Relaxed structures from a DFT study of N on P's site at the In core of the 90° Shockley partial in InP (F-43m)

They can include metastable forms and reference structures, such as a clean host or a free molecule. Learned potentials proposed many of the starting structures, and made any amorphous part.

The defect in the dipole's cell (In288NP287), relaxed in r2SCAN:
576
Lattice="20.4103 -20.5032 0.021 22.9027 20.5032 -0.0398 0 0 16.707" pbc="T T T"
P 11.416 -10.652 0.023
P 21.139 -7.263 0.002
P 28.305 -7.274 0.002
In 8.954 -6.354 0.009
In 23.549 -6.401 0
In 30.703 -6.438 0.024
P 30.783 -3.869 0.01
P 37.693 -3.932 -0.001
P 8.855 -3.802 0.008
P 23.696 -3.839 -0.003
In 3.967 -2.98 0.004
In 18.936 -2.985 -0.002
P 19.322 -0.446 0.016
In 8.193 0.387 0.023
P 36.875 2.94 -0.009
P 22.059 2.986 -0.005
P 14.961 3.073 0.003
In 17.342 3.874 0.005
In 24.477 3.863 -0.01
P 17.428 6.422 0.009
P 24.594 6.419 -0.004
P 31.882 6.368 0.039
In 19.819 7.269 -0.002
In 27.015 7.268 0.001
In 34.305 7.265 -0.006
P 12.647 9.776 -0.011
P 19.837 9.823 0.005
P 27.053 9.829 -0.006
In 15.04 10.616 0.034
In 22.232 10.688 -0.009
In 29.473 10.692 0.006
P 22.182 13.247 -0.015
P 29.443 13.253 -0.017
In 17.391 14.021 -0.003
In 24.588 14.104 -0.022
In 19.639 17.494 -0.033
P 3.523 -0.444 0.052
In 31.864 3.787 0.113
P 15.006 13.167 0.089
In 33.185 -3.09 0.288
In 14.497 0.56 0.263
P 33.932 -0.616 0.902
P 36.006 -0.628 1.742
In 12.086 0.475 1.76
P 12.766 -3.618 1.93
In 15.312 -2.936 2.044
P 30.049 -0.498 2.006
In 25.378 0.446 1.993
In 40.847 0.45 2.037
In 6.768 3.875 2.039
In 9.067 7.266 2.031
In 23.226 17.511 2.047
P 22.84 20.058 2.043
P 17.621 -17.503 2.087
In 20.034 -16.647 2.091
P 19.911 -14.093 2.091
P 27.085 -14.078 2.071
In 15.028 -13.254 2.096
In 22.319 -13.242 2.089
P 15.034 -10.672 2.092
P 22.286 -10.685 2.087
P 29.45 -10.693 2.078
In 31.858 -9.908 2.089
In 17.465 -9.821 2.094
In 24.687 -9.826 2.088
In 10.219 -9.735 2.116
P 31.845 -7.368 2.094
P 17.52 -7.255 2.099
P 24.723 -7.27 2.087
P 10.238 -7.143 2.101
In 19.947 -6.405 2.092
In 27.123 -6.428 2.086
In 12.664 -6.221 2.055
P 27.229 -3.868 2.077
P 5.23 -3.813 2.102
P 20.102 -3.844 2.099
In 36.515 -3.143 2.102
In 22.525 -2.969 2.083
In 29.624 -3.042 2.094
In 7.658 -2.914 2.147
P 22.935 -0.427 2.062
In 4.759 0.434 2.119
In 18.234 0.415 2.147
P 4.393 2.98 2.07
P 11.415 2.973 2.069
P 18.488 2.969 2.09
P 25.704 2.993 2.064
In 35.543 3.728 2.079
In 20.881 3.847 2.088
In 28.159 3.83 2.074
In 13.762 3.922 2.075
P 35.506 6.327 2.068
P 20.997 6.404 2.088
P 28.243 6.398 2.082
P 13.83 6.457 2.088
In 16.235 7.247 2.097
In 23.398 7.278 2.086
In 30.677 7.253 2.131
P 16.242 9.795 2.117
P 23.435 9.837 2.083
P 30.711 9.837 2.095
In 18.631 10.654 2.095
In 25.847 10.7 2.082
P 18.584 13.208 2.095
P 25.815 13.261 2.07
In 20.97 14.083 2.076
In 28.232 14.133 2.076
P 20.837 16.64 2.056
In 34.225 -6.545 2.223
P 15.853 -0.451 2.19
P 7.202 -0.385 2.218
P 33.031 2.888 2.25
P 34.167 -4.004 2.41
In 32.351 0.418 2.65
N 12.351 -0.391 3.874
In 11.792 -2.545 4.05
In 28.827 0.429 4.038
In 37.085 0.43 3.992
P 13.865 -7.156 4.146
P 26.441 -0.439 4.131
P 39.565 -0.436 4.056
P 14.877 2.897 4.123
P 36.847 2.975 4.148
P 7.902 3.087 4.149
In 39.288 3.845 4.129
In 10.282 3.953 4.135
P 10.257 6.486 4.13
P 24.441 16.649 4.139
In 19.639 17.527 4.132
P 21.226 -17.518 4.178
In 23.627 -16.659 4.18
P 16.273 -14.097 4.178
P 23.506 -14.105 4.178
In 25.903 -13.257 4.173
In 18.697 -13.245 4.178
P 11.421 -10.663 4.192
P 18.678 -10.686 4.177
P 25.855 -10.704 4.175
In 28.253 -9.881 4.171
In 21.093 -9.832 4.177
In 13.832 -9.745 4.169
P 21.142 -7.273 4.176
P 28.25 -7.337 4.176
In 30.662 -6.598 4.188
In 16.322 -6.359 4.185
In 23.547 -6.406 4.173
In 9.061 -6.155 4.184
P 30.642 -4.073 4.167
P 37.704 -3.905 4.204
P 16.438 -3.801 4.196
P 23.689 -3.849 4.169
P 9.153 -3.536 4.177
In 3.945 -2.989 4.18
In 18.902 -2.971 4.183
In 26.093 -2.988 4.163
P 3.539 -0.447 4.173
In 14.44 0.306 4.188
In 1.135 0.434 4.15
In 21.781 0.436 4.185
P 22.079 2.987 4.168
P 29.354 2.95 4.184
In 17.266 3.79 4.163
In 24.498 3.859 4.156
P 17.39 6.358 4.181
P 24.617 6.423 4.165
P 31.879 6.36 4.242
In 19.785 7.233 4.174
In 12.655 7.286 4.174
In 27.036 7.292 4.166
In 34.309 7.251 4.162
P 12.642 9.825 4.177
P 19.822 9.793 4.178
P 27.09 9.863 4.163
In 15.051 10.609 4.213
In 22.217 10.671 4.171
In 29.513 10.762 4.173
P 22.175 13.231 4.163
P 29.537 13.349 4.154
In 17.395 14.041 4.189
In 24.577 14.094 4.156
P 19.351 -0.439 4.253
In 8.391 0.563 4.295
In 31.847 3.78 4.332
P 15.028 13.15 4.265
In 32.927 -3.127 4.489
P 32.251 -0.635 5.128
In 10.984 0.492 5.382
P 30.172 -0.633 5.95
P 36.121 -0.501 6.137
In 40.821 0.436 6.147
P 11.452 2.952 6.146
In 12.664 -6.229 6.228
P 12.742 -3.625 6.223
In 29.584 -3.129 6.24
In 7.649 -2.903 6.223
In 25.353 0.46 6.249
In 13.814 3.846 6.214
In 20.872 3.835 6.248
In 28.125 3.861 6.245
P 13.834 6.403 6.24
In 9.066 7.272 6.231
In 25.848 10.69 6.25
P 25.813 13.251 6.24
In 20.973 14.093 6.248
In 28.229 14.122 6.233
P 20.836 16.654 6.224
In 23.226 17.524 6.224
P 22.852 20.074 6.193
P 17.599 -17.513 6.261
In 20.021 -16.66 6.266
P 19.902 -14.103 6.27
P 27.085 -14.076 6.272
In 22.312 -13.252 6.269
In 15.069 -13.209 6.266
P 22.278 -10.693 6.269
P 29.45 -10.685 6.265
P 15.05 -10.641 6.252
In 31.854 -9.883 6.292
In 17.481 -9.812 6.264
In 24.679 -9.835 6.262
In 10.22 -9.737 6.274
P 17.534 -7.254 6.259
P 24.709 -7.28 6.266
P 31.846 -7.342 6.301
P 10.237 -7.145 6.265
In 27.111 -6.456 6.267
In 19.958 -6.405 6.265
P 20.11 -3.85 6.26
P 27.192 -3.9 6.264
P 5.227 -3.827 6.253
In 22.531 -2.979 6.26
In 36.507 -3.05 6.276
In 15.257 -2.913 6.316
P 7.05 -0.409 6.268
P 22.947 -0.439 6.268
In 4.665 0.431 6.273
In 18.046 0.433 6.287
P 4.385 2.984 6.251
P 18.463 2.971 6.255
P 25.686 3.005 6.255
In 6.762 3.875 6.253
In 35.635 3.852 6.278
P 20.994 6.397 6.259
P 28.234 6.422 6.262
P 35.555 6.413 6.252
In 16.228 7.235 6.271
In 23.398 7.267 6.251
In 30.664 7.281 6.305
P 16.241 9.786 6.297
P 23.436 9.829 6.255
P 30.706 9.856 6.267
In 18.633 10.643 6.266
P 18.594 13.196 6.266
In 34.237 -6.534 6.368
P 15.562 -0.37 6.389
P 33.216 2.944 6.432
P 34.191 -3.988 6.486
In 33.841 0.467 6.823
P 10.653 -0.407 7.899
In 11.278 -2.868 8.244
In 29.123 0.437 8.194
In 37.359 0.407 8.169
In 10.31 3.846 8.247
In 25.899 -13.212 8.347
In 13.837 -9.767 8.34
P 13.881 -7.19 8.301
In 16.332 -6.391 8.348
P 8.864 -3.793 8.348
In 3.98 -2.972 8.349
In 26.103 -2.963 8.346
P 39.745 -0.452 8.278
P 19.32 -0.441 8.327
P 26.636 -0.433 8.265
In 1.133 0.428 8.346
In 8.265 0.407 8.338
In 21.735 0.44 8.323
P 36.876 2.941 8.345
P 7.939 2.974 8.317
P 22.06 2.988 8.342
P 29.387 2.979 8.312
P 14.993 3.102 8.334
In 24.478 3.865 8.34
In 39.291 3.859 8.323
P 10.264 6.404 8.292
P 24.596 6.421 8.347
In 12.656 7.237 8.327
In 34.305 7.266 8.343
P 12.649 9.781 8.341
P 27.055 9.833 8.346
In 22.239 10.696 8.343
P 22.189 13.254 8.337
P 29.448 13.259 8.333
In 17.392 14.023 8.349
In 24.595 14.111 8.328
P 24.467 16.668 8.31
In 19.64 17.494 8.32
P 21.223 -17.522 8.354
In 23.622 -16.661 8.36
P 16.277 -14.083 8.359
P 23.512 -14.101 8.357
In 18.701 -13.236 8.36
P 11.415 -10.651 8.368
P 18.675 -10.675 8.359
P 25.875 -10.661 8.351
In 21.091 -9.824 8.358
In 28.279 -9.826 8.352
P 21.139 -7.263 8.36
P 28.304 -7.271 8.358
In 23.549 -6.401 8.357
In 30.704 -6.437 8.379
In 8.958 -6.345 8.361
P 30.783 -3.869 8.364
P 37.694 -3.931 8.352
P 16.492 -3.84 8.353
P 23.696 -3.839 8.354
In 18.933 -2.98 8.352
P 3.569 -0.432 8.399
In 17.367 3.897 8.353
P 17.44 6.441 8.36
P 31.882 6.369 8.39
In 19.83 7.281 8.35
In 27.017 7.271 8.352
P 19.844 9.833 8.357
In 15.042 10.619 8.386
In 29.474 10.697 8.358
P 15.007 13.169 8.441
In 31.863 3.788 8.465
In 33.185 -3.089 8.642
In 14.547 0.589 8.572
P 33.931 -0.616 9.256
In 12.049 0.585 9.799
P 36.004 -0.628 10.096
P 12.749 -3.707 10.27
In 25.369 0.445 10.344
P 17.624 -17.502 10.441
In 20.039 -16.648 10.445
P 19.913 -14.094 10.445
P 27.089 -14.071 10.42
In 15.026 -13.25 10.446
In 22.322 -13.243 10.445
P 15.029 -10.668 10.437
P 22.287 -10.686 10.443
P 29.454 -10.7 10.429
In 31.861 -9.91 10.443
In 17.461 -9.819 10.447
In 24.688 -9.827 10.443
P 31.846 -7.369 10.448
P 24.723 -7.271 10.442
P 10.232 -7.168 10.448
In 19.942 -6.401 10.446
In 27.123 -6.429 10.444
In 12.671 -6.283 10.376
P 27.229 -3.869 10.432
In 22.522 -2.967 10.436
In 29.624 -3.043 10.449
In 15.276 -2.929 10.415
P 30.046 -0.499 10.361
P 22.923 -0.423 10.41
In 40.856 0.452 10.387
P 4.401 2.973 10.42
P 11.421 3.026 10.363
P 18.501 2.981 10.44
P 25.699 2.992 10.417
In 35.542 3.729 10.432
In 28.155 3.826 10.426
In 6.768 3.885 10.384
In 13.781 3.932 10.402
In 20.892 3.853 10.439
P 35.505 6.327 10.419
P 21.004 6.41 10.441
P 28.239 6.394 10.434
P 13.84 6.467 10.437
In 9.076 7.256 10.376
In 16.243 7.258 10.449
In 23.403 7.281 10.438
P 23.438 9.841 10.435
P 30.705 9.827 10.446
In 18.636 10.66 10.447
In 25.849 10.703 10.433
P 18.588 13.214 10.447
P 25.817 13.265 10.422
In 20.974 14.087 10.428
In 28.234 14.135 10.425
P 20.843 16.644 10.409
In 23.232 17.514 10.397
P 22.853 20.061 10.388
In 10.213 -9.753 10.465
P 17.514 -7.252 10.452
P 5.233 -3.808 10.453
P 20.098 -3.839 10.453
In 36.515 -3.142 10.455
In 7.659 -2.907 10.477
P 15.904 -0.446 10.489
In 4.828 0.43 10.467
In 18.273 0.424 10.468
In 30.673 7.245 10.483
P 16.246 9.805 10.47
In 34.226 -6.545 10.576
P 7.298 -0.363 10.57
P 33.03 2.888 10.603
P 34.167 -4.005 10.763
In 32.349 0.418 11.004
P 12.289 -0.411 12.214
In 37.086 0.431 12.343
In 11.639 -2.88 12.433
P 39.567 -0.435 12.403
In 28.821 0.428 12.392
P 21.232 -17.519 12.531
In 23.635 -16.664 12.533
P 16.27 -14.092 12.532
P 23.511 -14.11 12.531
In 25.908 -13.259 12.526
In 18.696 -13.244 12.53
P 11.418 -10.673 12.544
P 18.674 -10.685 12.529
P 25.858 -10.706 12.529
In 28.259 -9.893 12.526
In 13.831 -9.756 12.523
In 21.09 -9.83 12.53
P 21.138 -7.271 12.529
P 28.253 -7.347 12.53
P 13.857 -7.172 12.501
In 30.663 -6.601 12.542
In 16.309 -6.361 12.538
In 23.545 -6.406 12.527
In 9.03 -6.235 12.54
P 30.642 -4.075 12.521
P 16.427 -3.798 12.548
P 23.688 -3.848 12.522
P 9.065 -3.632 12.542
In 3.945 -2.987 12.53
In 18.894 -2.964 12.535
In 26.092 -2.988 12.517
P 3.559 -0.442 12.507
P 26.433 -0.439 12.484
In 1.15 0.434 12.493
In 21.776 0.436 12.539
P 29.35 2.948 12.537
P 14.916 2.965 12.478
P 22.076 2.987 12.524
P 36.847 2.976 12.501
P 7.881 3.087 12.498
In 17.303 3.826 12.519
In 39.287 3.849 12.481
In 10.267 3.927 12.465
In 24.494 3.856 12.511
P 17.405 6.386 12.536
P 24.612 6.419 12.52
P 10.259 6.469 12.476
In 19.799 7.247 12.528
In 34.306 7.244 12.515
In 12.656 7.277 12.526
In 27.031 7.282 12.52
P 12.643 9.818 12.531
P 19.828 9.804 12.531
P 27.078 9.851 12.517
In 22.223 10.677 12.524
In 29.5 10.736 12.526
P 22.177 13.236 12.516
P 29.509 13.316 12.509
In 17.395 14.041 12.542
In 24.579 14.096 12.508
P 24.442 16.652 12.491
In 19.641 17.527 12.485
P 37.706 -3.904 12.557
P 19.344 -0.431 12.604
In 14.69 0.393 12.556
P 31.876 6.355 12.595
In 15.05 10.608 12.567
P 15.028 13.149 12.619
In 8.379 0.571 12.747
In 31.845 3.776 12.685
In 32.927 -3.128 12.843
P 32.249 -0.636 13.482
In 10.857 0.58 14.072
P 30.17 -0.634 14.302
P 36.121 -0.501 14.488
In 40.821 0.436 14.494
P 11.43 3.036 14.537
P 22.853 20.075 14.534
P 17.599 -17.513 14.612
In 20.021 -16.661 14.617
P 19.902 -14.103 14.621
P 27.086 -14.076 14.629
In 22.313 -13.253 14.619
In 15.067 -13.206 14.623
P 22.278 -10.694 14.62
P 29.455 -10.704 14.621
P 15.045 -10.636 14.616
In 31.855 -9.888 14.645
In 10.215 -9.761 14.632
In 17.478 -9.811 14.617
In 24.679 -9.837 14.614
P 17.528 -7.253 14.61
P 24.708 -7.281 14.617
P 10.23 -7.176 14.626
In 27.111 -6.459 14.618
In 19.953 -6.403 14.617
In 12.667 -6.29 14.616
P 27.192 -3.902 14.616
P 5.199 -3.847 14.611
P 20.108 -3.847 14.609
P 12.733 -3.709 14.618
In 29.584 -3.13 14.593
In 36.507 -3.05 14.629
In 22.53 -2.977 14.612
In 7.612 -2.932 14.609
P 22.937 -0.436 14.627
In 4.626 0.422 14.644
In 25.346 0.459 14.605
P 4.385 2.979 14.61
P 18.465 2.971 14.617
P 25.682 3.003 14.611
In 13.819 3.846 14.584
In 20.873 3.835 14.609
In 6.762 3.878 14.612
In 28.122 3.856 14.6
In 35.635 3.851 14.632
P 13.835 6.403 14.598
P 20.993 6.396 14.615
P 28.229 6.416 14.617
P 35.553 6.413 14.607
In 9.076 7.247 14.589
In 16.227 7.238 14.628
In 23.397 7.264 14.607
P 23.431 9.825 14.61
P 30.7 9.843 14.622
In 18.633 10.644 14.621
In 25.842 10.682 14.606
P 18.594 13.197 14.62
P 25.802 13.241 14.595
In 20.973 14.093 14.602
In 28.217 14.104 14.592
P 20.835 16.653 14.577
In 23.225 17.523 14.577
P 31.846 -7.346 14.655
In 34.237 -6.536 14.722
In 15.237 -2.909 14.656
P 6.993 -0.446 14.659
In 18.082 0.429 14.676
In 30.66 7.27 14.66
P 16.241 9.788 14.653
P 34.191 -3.989 14.839
P 15.612 -0.371 14.801
P 33.216 2.944 14.785
In 33.842 0.466 15.175
P 10.62 -0.393 16.505
In 29.124 0.437 16.547
In 37.36 0.406 16.521
In 11.264 -2.871 16.598
P 39.747 -0.452 16.629
P 26.637 -0.433 16.616
P 21.218 -17.521 16.708
In 23.617 -16.659 16.713
P 16.277 -14.084 16.713
P 23.51 -14.1 16.709
In 18.701 -13.236 16.712
In 25.898 -13.215 16.704
P 18.675 -10.675 16.71
P 25.875 -10.663 16.705
In 13.836 -9.766 16.714
In 21.091 -9.824 16.708
In 28.28 -9.831 16.701
P 13.88 -7.188 16.701
In 16.334 -6.395 16.704
P 16.497 -3.845 16.686
In 26.103 -2.964 16.698
In 1.102 0.427 16.701
In 21.736 0.438 16.694
P 7.929 2.962 16.677
P 29.388 2.979 16.666
In 10.302 3.833 16.663
In 39.29 3.859 16.675
P 10.26 6.394 16.672
In 12.651 7.232 16.685
P 24.456 16.66 16.666
